Al<sub>5</sub>CoTiW [P4/mmm] by DFT-PBE (remark: without LO-TO splitting) → highest zone-center phonon 375 cm⁻¹